| Crystal | Case | Method | Remark | Result |
|---|---|---|---|---|
| bare α-Al2O3(0001) | ordered monolayer of the phosphonic acid C6H6F9O3P (R-PO(OH)2 → RPO3H* + H*, R = 1H,1H,2H,2H-perfluorohexyl, H* on a surface anion) | r²SCAN+rVV10 on rev-vdW-DF2 geometries | not checked against measurements; a small difference, which magnifies errors; at one density or more, protons moved, so the layer isn't quite the equation's product; at one density or more, includes a rearrangement of the surface | reaction energy ΔE<sub>r</sub> per molecule inserted into the monolayer (from 2.04 to 2.56 molecules/nm², negative if downhill) -6.4 eV; reaction energy ΔE<sub>r</sub> per molecule inserted into the monolayer (from 2.56 to 3.41 molecules/nm², negative if downhill) -2.1 eV |
| bare m-HfO<sub>2</sub>(-111) surface | ordered monolayer of the carboxylic acid C12H22O2 (R-COOH → RCOO* + H*, R = undec-10-enyl, H* on a surface anion) | r²SCAN+rVV10 on rev-vdW-DF2 geometries | not checked against measurements; a small difference, which magnifies errors | reaction energy ΔE<sub>r</sub> per molecule inserted into the monolayer (from 2.29 to 4.58 molecules/nm², negative if downhill) -2.5 eV |
| bare Cu(111) surface | ordered monolayer of the phosphonic acid C8H19O3P (R-PO(OH)2 → RPO3H* + ½ H2, R = octyl) | rev-vdW-DF2 | not checked against measurements; a small difference, which magnifies errors | reaction energy ΔE<sub>r</sub> per molecule inserted into the monolayer (from 3.64 to 4.55 molecules/nm², negative if downhill) -2.1 eV; reaction energy ΔE<sub>r</sub> per molecule inserted into the monolayer (from 4.55 to 5.21 molecules/nm², negative if downhill) -1.4 eV |
| bare (100) face of TiN | inhibitor layer of thiophene (bound by thiophene → C4H3S* + ½ H2), 1.78 nm² cell | RPBE//r²SCAN+rVV10 | r2SCAN+rVV10 missed its lab check on layers' densities and losses; its electronic state is in doubt; this layer may not form | stepwise reaction energy per added molecule for a coverage increase from 3.4 to 3.9 molecules/nm² 0.79 eV; stepwise reaction energy per added molecule for a coverage increase from 3.9 to 4.5 molecules/nm² 2.13 eV |
| clean W(110) surface | inhibitor layer of N,N-dimethylaniline (bound by PhNMe2 → C8H10N* + ½ H2), 1.48 nm² cell | RPBE//r²SCAN+rVV10 | r2SCAN+rVV10 missed its lab check on layers' densities and losses | stepwise reaction energy per added molecule for a coverage increase from 0 to 0.7 molecules/nm² -0.71 eV; stepwise reaction energy per added molecule for a coverage increase from 0.7 to 1.3 molecules/nm² -0.26 eV; stepwise reaction energy per added molecule for a coverage increase from 1.3 to 2 molecules/nm² 0.62 eV |